compound  symmetry  case  method  remark  result
OH-terminated a-Al₂O₃, reconstructed, then dosed with HCl at 3.6 nm⁻²  -  recoil ejection of AlCl(OH2) from the surface, E_recoil = 10.38 eV applied to AlCl(OH₂) as a whole along the outward surface normal, 3 Al-O surface bonds, Al 1.47 Å below the topmost atom, 1.11 nm² cell, 0 K, single trajectory, desorbing fragment = kicked atoms and any ligands dragged along, minus those lost  r2SCAN molecular dynamics  may be off, as the trajectory didn't conserve energy well; a learned potential made the glass  maximum restoring force on the departing fragment 4.66 eV/Å; height of the departing fragment above its starting position at the greatest restoring force 1.03 Å
non-polar Pbcn phase of HfO₂ with 9.38% of the cations replaced by Sc and 9.38% by P  -  zero stress, one Hf₂₆Sc₃P₃O₆₄ special quasirandom structure (SQS)  r2SCAN+rVV10  -  average volume per cation 34.35 Å3
crystalline SiO₂ in the α-cristobalite form, (101) face, with 4.9 F atoms/nm²  -  etch step (*O)2SiF2 + F(g) → (*O)SiF3 + *O• (F• breaking the Si-O back bond, from the Si side; once the site has reacted with 1 HF), 1.63 nm² slab cell  RPBE//r2SCAN+rVV10  r2SCAN+rVV10 missed its lab check on barriers; a barrierless path may exist; a structure isn't fully relaxed; semilocal DFT tends to lower or remove radicals' barriers  TS energy relative to separated reactants -0.21 eV
H/Si(100)-(2×1) at 1 ML coverage (one H on each dimerized Si)  -  band of the C-C stretch of CH bonded to two C and Hf (mixed with the bend of CH bonded to two C and Hf; C-C stretch of CH3 bonded to C; the highest in wavenumber of 3 such; 2 modes per cell) at the reacting site after the step Si-H* + Hf(MeCp)2Me(OMe) → Si-Hf(MeCp)2(OMe)* + CH4, 1.2 nm² per periodic cell  rev-vdW-DF2  the product may have lower forms  intensity-weighted band centre (harmonic) 1488 cm⁻¹
gas-phase dissociative electron attachment e⁻ + Ge(dmae)2 → Ge(dmae)⁻ (rearranged) + dmae  -  dmae: 2-dimethylaminoethoxo  ωB97M-V//ωB97X-D3(BJ)  not checked against measurements  reaction threshold energy from thermochemistry at 0 K 4.02 eV
Si–Ge bond oxidation in Si(OH)F₂-GeH₃ (SiGe model cluster) by aqueous HO₂⁻  -  3 additional explicit water molecules, 1 M etchant, stepwise oxidation  ωB97M-V/SMD//B3LYP-D4  this method missed its lab check; no saddle was found, so a constrained structure stands in for it  Eel(TS1, Si-O formation) − Eel(separated reactants) -43.8 kJ/mol
HfO2  Pca21  Al on Hf's site, net spin 1 μB at charge 0 and 0 μB at charge -1  r2SCAN  the same atoms are lower as another defect; from an extrapolated curve; such values missed their lab check  E(q = 0, Req of q = -1) − E(q = 0, Req of q = 0) 0.93 eV; Huang–Rhys S of the final charge state 0 after a vertical transition at the geometry of charge state -1 28
uncovered (111) face of platinum  -  adsorbed product of the step SiMe3* → SiMe2* + Me* (earlier: SiMe3(NMe2) dissociates at its bond to NMe2), adsorbate coverage of 0.94 per nm²  r2SCAN on r2SCAN+rVV10 geometries  the program warned about the relaxation's electronic state; the product may have lower forms  surface work function in the presence of the adsorbate 4.28 eV
a-InZnO (In:Zn = 2:1)  -  O atom (bonded to 4 Zn; 3.12 Å from the defect) at an O vacancy (charge 0; the missing O was bonded to 3 In and 1 Zn; nearest metals In at 1.7 Å, In at 2.2 Å, Zn at 2.3 Å, In at 2.7 Å and Zn at 3.4 Å)  r2SCAN  such values missed their lab check; a learned potential made the glass; it may ionize in a larger cell  ¹⁷O NMR quadrupolar coupling parameter C_Q 1.91 MHz; quadrupolar asymmetry parameter ηQ 0.36
a-ZnSnO₃  -  reaction Sn-O + H2O → Sn-OH + H-O of one molecule with one Sn-O bond, one reaction site chosen for a low transition state: 2.15 Å bond, attacked Sn 6-fold coordinated by O, leaving O linked to 2 Sn and 1 Zn, making angles of 102° and 103° with the bond  rev-vdW-DF2 on r2SCAN+rVV10 geometries  not checked against measurements; a learned potential made the glass; other bonds change too; the search is unsure in glasses with a metal  initial-state energy (molecule next to the bond) referenced to the free gas and the bare glass -0.17 eV
one Ga atom on free-standing monolayer 1H-MoSe2 with a vacancy of one Mo and all its six Se neighbours  -  -  rev-vdW-DF2 on r2SCAN+rVV10 geometries  the same calculation in r2SCAN+rVV10 missed its lab check; the empty opening is metastable  binding energy at the most stable site, relative to the free atom (positive = bound) 5.25 eV; relative energy of the deepest site (zero: adatom on pristine sheet) -4.12 eV
Mg diffusion along the coincident-site Rh(111)/SiO₂(0001) heterointerface (O-terminated α-quartz SiO₂)  -  coincidence-site match of 13:4 surface cells, θ = 13.9°, SiO₂ strain -1.5%, -1.5%  PBEsol  the same calculation in r2SCAN missed its lab check; an idealized interface; a lower state lies just beyond the searched zone  energy of substitutional Mg relative to the lowest-energy Mg configuration there 0.00 eV
decomposition of Si₃H₈* into SiH₃SiH₂SiH₂* and H* over Ni/Si-terminated NiSi(010) (lattice constants ordered b < a < c)  -  -  harmonic transition-state theory on r2SCAN+rVV10//rev-vdW-DF2  the same calculation in rev-vdW-DF2 missed its lab check on barriers; an adsorbate has partly split; the barrier may be too low, as DFT didn't follow the whole path  log10 of the site-normalized backward rate constant in s⁻¹ at unit coverages, 300 °C 1.2
zinc-blende gallium arsenide  F4̄3m, cubic  oxygen-silicon pair (O_As–Si_As), charge -1, spin 1/2, about C1 symmetry, nucleus: Ga with 4 As at 2.44 to 2.46 Å, 4.03 Å from the atom with the most spin  r2SCAN on HSE06 geometries  this charge is never the stable one  net spin within the atom's Voronoi cell 0.026 electrons
a-InGaZnO (In:Ga:Zn = 3:2:1)  -  O atom (neighbours Ga at 1.87 Å (which has 5 O), Zn at 1.93 Å (5 O), In at 2.09 Å (5 O)), pristine, quenched model 6, 1 eV broadening, energies calibrated against the measured ZnO peak  r2SCAN with half a core hole  such values missed their lab check; a learned potential made the glass  O K-edge XANES onset energy at σ = 0.25 Mb 531.73 eV; absorption-weighted mean photon energy ⟨E⟩ at the O K edge from 528 to 548 eV 539.09 eV; 1st peak energy in O K-XANES (of 3 peaks) 534.7 eV; hν at the 2nd of 3 O K-edge absorption maxima 539.3 eV; O K-edge photoabsorption peak location (no. 3 of 3) 544.3 eV
parallel bilayer of Bi2Se3 in AbCaB CaBcA stacking  -  stacking written from the bottom layer up, anion sites capitalized  optB86b-vdW  not checked against measurements; sensitive to the choice of valence shells  distance from the top atomic plane of the lower layer to the bottom atomic plane of the upper layer 2.625 Å
amorphous MgAl2O4  -  one N2 molecule  transition-state theory on r2SCAN on r2SCAN+rVV10 geometries  not checked against measurements; a learned potential made the glass; uncertain by an order of magnitude or more; a real film may be far more permeable; in some cells a lower path may be missing, or what the saddle joins is unconfirmed, or the top is approximate, as no saddle converged, or the gas is partly an ion, which semilocal DFT favours  median log10 gas permeability over 5 cells (mol·m⁻¹·s⁻¹·Pa⁻¹, dilute limit, 25 °C) -85.6; median log10 gas permeability over 5 cells (mol·m⁻¹·s⁻¹·Pa⁻¹, dilute limit, 200 °C) -59.6; median log10 gas permeability over 5 cells (mol·m⁻¹·s⁻¹·Pa⁻¹, dilute limit, 400 °C) -46.4
Ge dangling bond with mixed back-bonding (two Si, one Ge) near SiO₂-covered relaxed Si₀.₇₅Ge₀.₂₅(001)  -  0.9 Å into the Si0.75Ge0.25 from interface 1, total charge 0, reaction: Ge• + HCl → Ge-Cl + H  HSE06  one path at one site in one model; the released atom ends up bonded, not free; an end point may not be fully relaxed; the path dips below its start; not checked against measurements  relative energy of the initial state (zero: separated neutral dangling bond and HCl gas molecule) 1.05 eV
a-GaZnO (Ga:Zn = 5:1)  -  O atom (bonded to 3 Ga; 3.79 Å from the defect) at an O vacancy (charge +2; the missing O was bonded to 3 Ga; nearest metals Ga at 2.0 Å, Ga at 2.1 Å, Ga at 2.7 Å, Ga at 2.9 Å and Ga at 3.3 Å)  HSE06 on r2SCAN geometries  such values missed their lab check; a learned potential made the glass; includes a lasting rearrangement of the glass  ¹⁷O NMR quadrupolar coupling parameter C_Q -4.87 MHz
fluorite calcium fluoride  -  interstitial boron atom (Bᵢ), in the energetically most favorable arrangement on its migration route  PBEsol  a rival form or path lies close; the supercell may bias an open shell's anisotropy; not checked against measurements  lowest principal value of the elastic dipole tensor for q = -1, EF = E_VBM (positive = expansive) 9.0 eV; elastic dipole tensor, middle principal component, q = -1, EF at VBM, positive if the defect expands the lattice 13.8 eV; highest principal component of the elastic dipole tensor, P_max (charge state -1, Fermi level at the valence band maximum, positive for expansion of the host) 13.8 eV
rutile SnO2  P42/mnm  Cd on Sn's site, in its lowest form at each charge  HSE06  the supercell may bias an open shell's anisotropy; not checked against measurements  lowest principal value of the elastic dipole tensor for q = -1, EF = E_VBM (positive = expansive) 5.5 eV; elastic dipole tensor, middle principal component, q = -1, EF at VBM, positive if the defect expands the lattice 10.3 eV; highest principal component of the elastic dipole tensor, P_max (charge state -1, Fermi level at the valence band maximum, positive for expansion of the host) 12.3 eV
O vacancy with 2 La in place of 2 Hf beside it near the interface of amorphous HfO2 on monolayer WS2  -  1.1 angstroms inside the HfO₂ (amorphous) from interface 1  HSE06+D3(BJ)  one site in one model; one charge is only metastable; a nearby site is lower; a lower state of another sort isn't counted; this method missed its lab check  +1/0 transition energy above the valence-band top of single-layer WS₂ -0.54 eV
O dangling bond (backed by one Si) with added F near the interface of SiO2 on Si(001) (model 3)  -  5.4 angstroms inside the SiO₂ (amorphous) from interface 1  HSE06  one site in one model; shallow levels aren't counted; a lower structure may be missing; the passivant doesn't stay bonded at the defect; the defect moves or rebonds away from this site  stable defect charge state q from VBM to CBM of Si -1 e
gaseous PtH(CH3)2I(CO)2  -  -  ωB97X-D3(BJ)  -  μ 4.32 D